Compound  Case  Functional  Remark  Result
amorphous phase of TiSi2O6  one CH4 molecule, at rest in the lowest-energy site of one cell, centered 3.04 Å from the nearest atom of the pristine glass, shortest contact H–O 2.56 Å  r2SCAN+rVV10  a learned potential made the glass  harmonic wavenumber ν̃ of the 7th highest guest mode in a rigid glass matrix 1320 cm⁻¹; harmonic wavenumber ν̃ of the 8th highest guest mode in a rigid glass matrix 1320 cm⁻¹; harmonic wavenumber ν̃ of the 9th highest guest mode in a rigid glass matrix 1310 cm⁻¹; harmonic wavenumber ν̃ of the 10th highest guest mode in a rigid glass matrix 250 cm⁻¹; harmonic wavenumber ν̃ of the 11th highest guest mode in a rigid glass matrix 220 cm⁻¹; harmonic wavenumber ν̃ of the 12th highest guest mode in a rigid glass matrix 190 cm⁻¹
amorphous phase of GeSe2  one Kr atom, at rest in the lowest-energy site of one cell, centered 3.64 Å from the nearest atom of the pristine glass, shortest contact Kr–Se 3.75 Å  r2SCAN+rVV10  a learned potential made the glass  ω_harm of the guest (highest mode, fixed host) 50 cm⁻¹; 2nd highest harmonic frequency of the guest (host atoms fixed) 40 cm⁻¹; 3rd highest harmonic frequency from the guest-only partial Hessian 30 cm⁻¹
amorphous SiO2 of low density  one NO molecule, at one cell's lowest site, centred 3.17 Å from the nearest atom of the undisturbed glass, closest contact N to O 2.97 Å, at rest  r2SCAN+rVV10  the glass is a bond-switching model; the search can miss sites where the gas takes an electron or reacts  ω_harm of the guest (highest mode, fixed host) 2000 cm⁻¹; 2nd highest harmonic frequency of the guest (host atoms fixed) 110 cm⁻¹; 3rd highest harmonic frequency from the guest-only partial Hessian 70 cm⁻¹; harmonic wavenumber ν̃ of the 4th highest guest mode in a rigid glass matrix 60 cm⁻¹; harmonic wavenumber ν̃ of the 5th highest guest mode in a rigid glass matrix 40 cm⁻¹